NaSrAlTiO5 (space group C2), (100) surface
functional: DFT (r2SCAN)
surface energy: 1.15 J/m^2

Rh₄Zn₃Al (space group Im-3m, cubic), (310) surface plane
functional: DFT (PBEsol)
surface energy: 2.40 J/m^2